First-principles data

Compound & System & Functional & Remark & Log10 of the total one-step unimolecular decomposition rate in s⁻¹ (100 °C) & Log10 of the total one-step unimolecular decomposition rate in s⁻¹ (200 °C) & Log10 of the total one-step unimolecular decomposition rate in s⁻¹ (300 °C) & Log10 of the total one-step unimolecular decomposition rate in s⁻¹ (400 °C) & Temperature at which the total one-step unimolecular decomposition rate reaches 0.01 s⁻¹ [°C] \\
\hline
gaseous SiH3OCH3 & partial pressure 10 Pa in 100 Pa of N₂ & unimolecular rate theory on r2SCAN-D4//PBE0-D3(BJ) & the same calculation in ωB97M-V missed its lab check on main-group rates & -21.4 & -14.0 & -9.2 & -5.8 & 560 \\
gaseous Al(N(CH3)2)2Cl & partial pressure 10 Pa in 100 Pa of N₂ & unimolecular rate theory on ωB97M-V//PBE0-D3(BJ) & this method missed its lab check on main-group rates & -11.4 & -6.2 & -2.7 & -0.3 & 325 \\
gaseous CH3CH(CH3)OH & partial pressure 10 Pa in 100 Pa of N₂ & unimolecular rate theory on ωB97M-V//PBE0-D3(BJ) & this method missed its lab check on main-group rates & -24.1 & -16.1 & -10.9 & -7.3 & 610 \\
gaseous SiH3OH & partial pressure 10 Pa in 100 Pa of N₂ & unimolecular rate theory on CCSD(T)//PBE0-D3(BJ) & the same calculation in ωB97M-V missed its lab check on main-group rates & -24.9 & -16.8 & -11.5 & -7.8 & 660 \\
gaseous CH3NC(CH3)NCO & partial pressure 10 Pa in 100 Pa of N₂ & unimolecular rate theory on r2SCAN-D4//PBE0-D3(BJ) & the same calculation in ωB97M-V missed its lab check on main-group rates; faster routes may be missing & -10.3 & -5.1 & -1.8 & 0.6 & 290 \\
gaseous Al(C2H5)3 & partial pressure 10 Pa in 100 Pa of N₂ & unimolecular rate theory on r2SCAN-D4//PBE0-D3(BJ) & the same calculation in ωB97M-V missed its lab check on main-group rates & -2.9 & 0.5 & 2.6 & 4.2 & 120 \\
gaseous Al(C2H5)2(acac) & 10 Pa in 100 Pa of N2, acac: acetylacetonate & unimolecular rate theory on r2SCAN-D4//PBE0-D3(BJ) & the same calculation in ωB97M-V missed its lab check on main-group rates & -16.2 & -9.9 & -5.4 & -1.6 & 390 \\
gaseous Al(CH3CH(CH2)CH3)F2 & partial pressure 10 Pa in 100 Pa of N₂ & unimolecular rate theory on PBE0-D3(BJ) & the same calculation in ωB97M-V missed its lab check on main-group rates; faster routes may be missing & -8.1 & -3.6 & -0.6 & 1.6 & 250 \\
gaseous Zn(C2H5)(acac) & 10 Pa in 100 Pa of N2, acac: acetylacetonate & unimolecular rate theory on PBE0-D3(BJ) & the same calculation in ωB97M-V missed its lab check on main-group rates & -15.4 & -9.4 & -5.2 & -1.6 & 390 \\
gaseous AlH(CH3)Br & partial pressure 10 Pa in 100 Pa of N₂ & unimolecular rate theory on ωB97M-V//PBE0-D3(BJ) & this method missed its lab check on main-group rates & -26.5 & -18.1 & -12.6 & -8.7 & 690 \\
gaseous Al(C2H5)2(dmap) & 10 Pa in 100 Pa of N2, dmap: 1-dimethylamino-2-propoxide & unimolecular rate theory on ωB97M(2)//PBE0-D3(BJ) & the same calculation in ωB97M-V missed its lab check on main-group rates & -16.8 & -10.5 & -6.4 & -3.5 & 465 \\
gaseous Ta((CH3)3CN)(N(CH3)2)3 & 10 Pa in 100 Pa of N2 & unimolecular rate theory on PBE0-D3(BJ) & the same calculation in ωB97M-V missed its lab check on main-group rates & -14.3 & -8.4 & -4.2 & -0.8 & 360 \\
gaseous Ti(N(CH3)2)2Cl2 & partial pressure 10 Pa in 100 Pa of N₂ & unimolecular rate theory on r2SCAN-D4//PBE0-D3(BJ) & the same calculation in ωB97M-V missed its lab check on main-group rates & -12.8 & -6.1 & -1.7 & 0.5 & 295 \\
gaseous Al(C2H5)2(EtCp) & partial pressure 10 Pa in 100 Pa of N₂ & unimolecular rate theory on r2SCAN-D4//PBE0-D3(BJ) & the same calculation in ωB97M-V missed its lab check on main-group rates & -7.4 & -3.1 & -0.2 & 1.8 & 235 \\
gaseous SiCl3OCH3 & partial pressure 10 Pa in 100 Pa of N₂ & unimolecular rate theory on r2SCAN-D4//PBE0-D3(BJ) & the same calculation in ωB97M-V missed its lab check on main-group rates & -32.9 & -22.8 & -15.6 & -10.5 & 685 \\
gaseous AlHBr2 & partial pressure 10 Pa in 100 Pa of N₂ & unimolecular rate theory on CCSD(T)//PBE0-D3(BJ) & the same calculation in ωB97M-V missed its lab check on main-group rates & -25.5 & -17.7 & -12.6 & -9.1 & 790 \\